DFT results

The band of the torsion of OH bonded to Si (one mode per cell) at the reacting site after the step O-H* + SiPh(OMe)3 → O-SiPh(OMe)2* + MeOH on α-cristobalite SiO2(101) with 4.9 single silanols per nm² (1.6 nm² cell) was studied in GGA-PBEsol (remark: such values missed their lab check in r2SCAN+rVV10; another conformer than in r2SCAN+rVV10; the product may have lower forms), where its wave number (harmonic) equals 897 cm^-1.